a dielectric-dependent hybrid + spin-orbit coupling gives the β-Al1.25In0.25Ga0.5O3/β-(Al0.25Ga0.75)2O3 interface on β-Ga2O3(001) an electron barrier from the first layer into the second of -0.285 eV, a calculated first layer's gap of 5.92 eV and a calculated second layer's gap of 5.39 eV.

HSE06 + spin-orbit coupling predicts that the Ge/SiGe (15.625% Ge) interface on Si0.1875Ge0.8125(110) has an electron barrier from the first layer into the second of -0.351 eV, a hole barrier from the first layer into the second of 0.576 eV, a calculated first layer's gap of 0.662 eV and a calculated second layer's gap of 0.887 eV.

HSE06 + spin-orbit coupling gives the InAs/InAsSb (18.75% Sb) interface on InAs0.8125Sb0.1875(001) an electron barrier from the first layer into the second of 0.0583 eV, a hole barrier from the first layer into the second of -0.118 eV, a calculated first layer's gap of 0.169 eV and a calculated second layer's gap of 0.109 eV.

HSE06 + spin-orbit coupling gives the In0.3125Al0.3125Ga0.375As/In0.625Al0.375As0.1875P0.8125 interface on In0.625Al0.375As(001) an electron barrier from the first layer into the second of 0.336 eV, a hole barrier from the first layer into the second of 0.352 eV, a calculated first layer's gap of 1.01 eV and a calculated second layer's gap of 1.70 eV.

HSE06 + spin-orbit coupling predicts that the AlAs/InGaAs (18.75% In) interface on In0.1875Ga0.8125As(001) has an electron barrier from the first layer into the second of -0.362 eV, a hole barrier from the first layer into the second of -0.548 eV, a calculated first layer's gap of 1.89 eV and a calculated second layer's gap of 0.981 eV.

HSE06 + spin-orbit coupling gives Al0.125Ga0.875As0.6875Sb0.3125/Al0.9375Ga0.0625As0.6875Sb0.3125 on AlAs0.6875Sb0.3125(001) an electron barrier from the first layer into the second of 0.286 eV, a hole barrier from the first layer into the second of 0.395 eV, a calculated first layer's gap of 0.922 eV and a calculated second layer's gap of 1.60 eV.

HSE06 + spin-orbit coupling predicts that the MgS0.6875Se0.1875Te0.125/HgZnSe (56.25% Hg) interface on InP(001) has an electron barrier from the first layer into the second of -1.75 eV, a hole barrier from the first layer into the second of -0.866 eV, a calculated first layer's gap of 3.30 eV and a calculated second layer's gap of 0.690 eV.

HSE06 + spin-orbit coupling gives the Ge/SiGe (75% Ge) interface on Ge0.90625Sn0.09375(110) an electron barrier from the first layer into the second of -0.0264 eV, a hole barrier from the first layer into the second of 0.141 eV, a calculated first layer's gap of 0.442 eV and a calculated second layer's gap of 0.557 eV.